DFT results

Formula	Symmetry	Case	Method	Result
orthorhombic perovskite yttrium indium oxide	-	-1.6% biaxial strain in the (010) plane	DFT-PBEsol	energy difference ΔE with respect to the unstrained lattice 4.959 meV atom⁻¹; mean in-plane normal stress in the tension-positive convention -3.877 GPa
scheelite-type barium molybdate	-	+0.75% biaxial strain in the (001) plane	vdW-DF3-opt1	energy difference ΔE with respect to the unstrained lattice 0.550 meV atom⁻¹; mean in-plane normal stress in the tension-positive convention 0.810 GPa
barium zincate	P3121	-1% uniaxial strain along [1-100]	r2SCAN+rVV10	energy difference ΔE with respect to the unstrained lattice 0.468 meV atom⁻¹; uniaxial stress σ (positive in tension) -0.882 GPa
NaLiTeO4	I-4	+0.8% uniaxial strain along [110]	DFT (r2SCAN)	energy difference ΔE with respect to the unstrained lattice 0.068 meV atom⁻¹; uniaxial stress σ (positive in tension) 0.171 GPa
Pt8NiPd	P4/m	+1.6% biaxial strain in the (001) plane, other dimensions held	EAM (force field)	energy difference ΔE with respect to the unstrained lattice 13.22 meV atom⁻¹; mean in-plane normal stress in the tension-positive convention 8.687 GPa
Ga3Al3P2Sb4	P3m1	+0.75% uniaxial strain along [11-20]	DFT-PBEsol	energy difference ΔE with respect to the unstrained lattice 0.286 meV atom⁻¹; uniaxial stress σ (positive in tension) 0.567 GPa
ordered Ge0.25Si0.75	I-42d	+1.5% uniaxial strain along [100]	GFN1-xTB (tight binding)	energy difference ΔE with respect to the unstrained lattice 1.354 meV atom⁻¹; uniaxial stress σ (positive in tension) 1.294 GPa
4H-SnS2	P63mc	-3.6% uniaxial strain along [11-20], other dimensions held	rev-vdW-DF2	energy difference ΔE with respect to the unstrained lattice 12.78 meV atom⁻¹; uniaxial stress σ (positive in tension) -4.973 GPa
MgCN2	R-3m	+2.25% shear strain between [11-20] and [1-100]	DFT (r2SCAN)	energy difference ΔE with respect to the unstrained lattice 0.943 meV atom⁻¹; shear stress 1.236 GPa
NaCl-type sodium bromide	-	+1.12% shear strain between [110] and [001]	DFT (r2SCAN)	energy difference ΔE with respect to the unstrained lattice 0.112 meV atom⁻¹; shear stress 0.122 GPa
ScAgCd2	Fm-3m	-0.8% biaxial strain in the (111) plane	SevenNet-l3i5 (machine-learned potential)	energy difference ΔE with respect to the unstrained lattice 0.911 meV atom⁻¹; mean in-plane normal stress in the tension-positive convention -0.905 GPa
BP	P-6m2	-3% uniaxial strain along [1-100], other dimensions held	r2SCAN+rVV10	energy difference ΔE with respect to the unstrained lattice 20.00 meV atom⁻¹; uniaxial stress σ (positive in tension) -13.27 GPa
InAl4PAs4	R3m	-1.5% uniaxial strain along [0001]	OFR2	energy difference ΔE with respect to the unstrained lattice 2.303 meV atom⁻¹; uniaxial stress σ (positive in tension) -1.939 GPa
In2Al5As4P3	R3m	+1% biaxial strain in the (0001) plane, other dimensions held	PET-OMAD-S (machine-learned potential)	energy difference ΔE with respect to the unstrained lattice 2.372 meV atom⁻¹; mean in-plane normal stress in the tension-positive convention 1.597 GPa
HgBe3S2Se2	Pmm2	+0.8% biaxial strain in the (001) plane	MACE-MPA-0 (machine-learned potential)	energy difference ΔE with respect to the unstrained lattice 0.750 meV atom⁻¹; mean in-plane normal stress in the tension-positive convention 0.799 GPa
Mg2Hg3Se3Te2	R3m	+3% biaxial strain in the (0001) plane	DFT-PBEsol	energy difference ΔE with respect to the unstrained lattice 12.55 meV atom⁻¹; mean in-plane normal stress in the tension-positive convention 2.174 GPa
4H-zinc sulfide	-	+1% uniaxial strain along [0001], other dimensions held	DFT (LDA)	energy difference ΔE with respect to the unstrained lattice 0.736 meV atom⁻¹; uniaxial stress σ (positive in tension) 1.635 GPa
Cd2Fe3Si	R-3m	+1.6% biaxial strain in the (0001) plane	SevenNet-0 (machine-learned potential)	energy difference ΔE with respect to the unstrained lattice 3.343 meV atom⁻¹; mean in-plane normal stress in the tension-positive convention 2.282 GPa
monocalcium aluminate	P21/m	-1.6% biaxial strain in the (001) plane	DFT (r2SCAN)	energy difference ΔE with respect to the unstrained lattice 7.086 meV atom⁻¹; mean in-plane normal stress in the tension-positive convention -7.039 GPa
SrAl2Te4	P4/nbm	-2% biaxial strain in the (110) plane	DFT (r2SCAN)	energy difference ΔE with respect to the unstrained lattice 5.795 meV atom⁻¹; mean in-plane normal stress in the tension-positive convention -1.418 GPa
4H-silicon carbide	-	+4.5% shear strain between [0001] and [1-100]	PET-OMat-S (machine-learned potential)	energy difference ΔE with respect to the unstrained lattice 10.34 meV atom⁻¹; shear stress 7.020 GPa
Ba2SrCaO4	P2/m	+1.8% shear strain between [100] and [010]	DFT-PBEsol	energy difference ΔE with respect to the unstrained lattice 0.781 meV atom⁻¹; shear stress 0.781 GPa
HfZrS2Se2	Cm	+3% uniaxial strain along [010], other dimensions held	rev-vdW-DF2	energy difference ΔE with respect to the unstrained lattice 7.707 meV atom⁻¹; uniaxial stress σ (positive in tension) 3.496 GPa
Al2GaB2P5	Cm	+1.5% uniaxial strain along [010]	DFT (r2SCAN)	energy difference ΔE with respect to the unstrained lattice 2.106 meV atom⁻¹; uniaxial stress σ (positive in tension) 2.655 GPa
InGaBP3	P3m1	-1% biaxial strain in the (0001) plane	DFT (r2SCAN)	energy difference ΔE with respect to the unstrained lattice 2.290 meV atom⁻¹; mean in-plane normal stress in the tension-positive convention -1.869 GPa
Mg4ZnS3Se2	R3m	+1% biaxial strain in the (0001) plane	LDA+U	energy difference ΔE with respect to the unstrained lattice 1.458 meV atom⁻¹; mean in-plane normal stress in the tension-positive convention 1.067 GPa
Al2Se2Te	I41md	-4.5% uniaxial strain along [100]	rSCAN	energy difference ΔE with respect to the unstrained lattice 11.91 meV atom⁻¹; uniaxial stress σ (positive in tension) -2.889 GPa
Cs2Al2P2S	C2/m	+2% biaxial strain in the (001) plane, other dimensions held	PET-OMat-S (machine-learned potential)	energy difference ΔE with respect to the unstrained lattice 5.344 meV atom⁻¹; mean in-plane normal stress in the tension-positive convention 1.452 GPa
B4N2PAs	R3m	+2.4% uniaxial strain along [11-20]	SevenNet-l3i5 (machine-learned potential)	energy difference ΔE with respect to the unstrained lattice 2.244 meV atom⁻¹; uniaxial stress σ (positive in tension) 3.282 GPa
AlSb	F-43m	-2.4% biaxial strain in the (001) plane	DFT-PBEsol	energy difference ΔE with respect to the unstrained lattice 9.002 meV atom⁻¹; mean in-plane normal stress in the tension-positive convention -2.079 GPa
Mg5ZnO6	R32	-0.5% biaxial strain in the (0001) plane	PET-OMat-S (machine-learned potential)	energy difference ΔE with respect to the unstrained lattice 0.435 meV atom⁻¹; mean in-plane normal stress in the tension-positive convention -1.226 GPa
strontium carbonate	R3m	+2% uniaxial strain along [1-100]	BEEF-vdW	energy difference ΔE with respect to the unstrained lattice 1.561 meV atom⁻¹; uniaxial stress σ (positive in tension) 1.966 GPa